Simulation summary

## CsHg2InTe4 in I222, neutral Cs vacancy, 32-atom cell
DFT (r2SCAN) results
cell spin magnetic moment: 1 μB
largest local magnetic moment (spin contribution): 0.065 μB